orthorhombic As4Co2La2NiPt (space group C222) was studied in TM (remark: doubtful: it includes the strain energy of another functional's geometry), where its ΔE_mix vs. I-4m2 LaCoNiAs2 and I-4m2 LaCoPtAs2 equals -6.915 meV atom⁻¹.